Simulation summary

With PBEsol, we obtain for YPdCdGe2 (space group I-4m2) a bulk modulus of 103 GPa.

Calculations on tetragonal LaCoAl₅ (space group P4/mmm) with MACE-MPA-0 (machine-learned potential) yield a bulk modulus of 89 GPa.

Calculations on tetragonal Zr₂SiGeO₈ (space group I4̄) with PBEsol yield a bulk modulus of 233 GPa.

With MACE-MPA-0 (machine-learned potential), we obtain for monoclinic La₂HfZrO₇ (space group Cm) a bulk modulus of 93 GPa.

With PBEsol, we obtain for tetragonal AlYPd₂ (space group P4/mmm) a bulk modulus of 121 GPa.

Calculations on rhombohedral InAlO₃ (space group R3c) with PET-OMAD-S (machine-learned potential) yield a bulk modulus of 174 GPa.

Calculations on rhombohedral CdHg₆Se₇ (space group R3m) with PET-MAD-S 1.6 (machine-learned potential) yield a bulk modulus of 46 GPa.

With SG4, we obtain for tetragonal ordered ZnIn₀.₅Ga₀.₅ (space group P4/mmm) a bulk modulus of 64 GPa.

With PET-OMAD-S (machine-learned potential), we obtain for Li4Al4Si3Ge (space group P-43m) a bulk modulus of 64 GPa.

With PBEsol, we obtain for monoclinic Na₂AcYSe₄ (space group P2/m) a bulk modulus of 37 GPa.

With SevenNet-0 (machine-learned potential), we obtain for tetragonal TiMoRu₃Co₃ (space group P4̄m2) a bulk modulus of 223 GPa.

Calculations on tetragonal FePtAgNi₅ (space group P4/mmm) with PBEsol yield a bulk modulus of 211 GPa.